Calculated properties

crystal; case; functional; remark; core-level Ru 3d5/2 binding-energy shift (relative to the substrate's own line) [eV]
bare RuAl(110); "surface Ru atom (bonded to H, 6 Al and 4 Ru, and to C of the adsorbate; 0.1 Å above the adsorbate-free surface's top heavy atom) beside reacted SiMe3(OMe) (split into C3H9OSi (on Al and Ru) and CH3 (on Al and Ru)), coverage 1.00 per nm²"; PBEsol ΔSCF on r2SCAN+rVV10 geometries; "its lab check passed, but had no case like this; other products may be lower"; 0.10